DFT results

With LDA, we obtain for Fe7Pd2 (P-3m1, no. 164) an electronic DOS in a window of about ±0.2 eV centered on the Fermi energy of 1.026 states/eV per atom, a spin polarisation in the vicinity of the Fermi level of -61.73 % and a maximum site-projected spin moment of 2.695 μ_B.
Calculations on Y4AsSb2Se (P2/m, no. 10) with r²SCAN yield an electronic DOS in a window of about ±0.2 eV centered on the Fermi energy of 0.235 states/eV per atom, a Voigt–Reuss–Hill shear modulus of 47.15 GPa, a Hill Young's modulus E_H of 116.1 GPa, a VRH Poisson's ratio of 0.231, a polycrystalline longitudinal elastic wave velocity v_l of 4.831 km/s and an aggregate shear-wave velocity V_S of 2.856 km/s.
Calculations on TaCrW2C3 (R3m, no. 160) (on the lattice of TaNbW2C3) with BLYP yield an electronic DOS in a window of about ±0.2 eV centered on the Fermi energy of 0.676 states/eV per atom.
With rev-vdW-DF2, we obtain for TaPtSe3Te (Cm, no. 8) (-1% biaxial strain in the (100) plane) an electronic DOS in a window of about ±0.2 eV centered on the Fermi energy of 0.576 states/eV per atom, an energy difference ΔE with respect to the unstrained lattice of 1.751 meV per atom and a mean biaxial stress (tension positive) of -1.241 GPa.
Calculations on TiTaNiAl5 (P4/mmm) with HSE yield an electronic DOS in a window of about ±0.2 eV centered on the Fermi energy of 0.414 states/eV per atom, a spin polarisation in the vicinity of the Fermi level of -14.71 % and a maximum site-projected spin moment of 1.076 μ_B.
With r²SCAN, we obtain for AlMoIrRh (Pmmm, no. 47) an electronic DOS in a window of about ±0.2 eV centered on the Fermi energy of 0.978 states/eV per atom, a Fermi-surface average of v_F of 3.359 10⁵ m/s, a Voigt–Reuss–Hill shear modulus of 57.01 GPa, a Hill Young's modulus E_H of 159.1 GPa, a VRH Poisson's ratio of 0.396 and a polycrystalline longitudinal elastic wave velocity v_l of 5.242 km/s.
With r²SCAN, we obtain for Ru3Ni2Al5 (P2/m) (+1.5% biaxial strain in the (001) plane) an electronic DOS in a window of about ±0.2 eV centered on the Fermi energy of 0.226 states/eV per atom, an energy difference ΔE with respect to the unstrained lattice of 6.268 meV per atom and a mean biaxial stress (tension positive) of 5.350 GPa.
With r²SCAN, we obtain for Ru2B3 (P63/mmc, no. 194) (+1.12% shear strain between [11-20] and [0001]) an electronic DOS in a window of about ±0.2 eV centered on the Fermi energy of 0.191 states/eV per atom, an energy difference ΔE with respect to the unstrained lattice of 0.747 meV per atom and a tangential stress of 2.280 GPa.